According to transition-state theory on rev-vdW-DF2//r²SCAN+rVV10, the reaction O-[C3H9Si]* + NiCp2 → O-Ni(C5H5)* + [C3H9Si]C5H5 (NiCp2 = bis(cyclopentadienyl)nickel) at a full inhibitor layer of (dimethylamino)trimethylsilane (bound by SiMe3(NMe2) + H* → SiC3H9* + C2H7N; 0.7 per nm²) on methylated a-SiO₂ (SiOCH model) with 2.8 Si-CH₃ and 1.4 OH per nm² (1.45 nm² surface unit cell, gas-phase pressure of 10 Pa) (remark: not checked against measurements; an unconfirmed saddle; its electronic state is in doubt; one patch of a glass that a learned potential made; the slab may have a lower form; with estimated vibrations) has a log10(k/s⁻¹) from the adsorbed state at 250 °C of -13.8.